Calculated properties

1. rhombohedral ordered Ga0.5Al0.5As0.5Sb0.5 in No. 160, -3% (0001) biaxial strain: PBEsol cell volume per atom 24.6 Å^3/atom
2. B2 PdAl in Pm-3m, -0.5% biaxial strain in the (110) plane: PBEsol cell volume per atom 14.1 Å^3/atom
3. monoclinic SiGe2N4 in No. 11: MACE-MPA-0 (machine-learned potential) cell volume per atom 11.9 Å^3/atom
4. PdSeS in P21/c, +1% uniaxial strain along [001]: r2SCAN+rVV10 cell volume per atom 20.7 Å^3/atom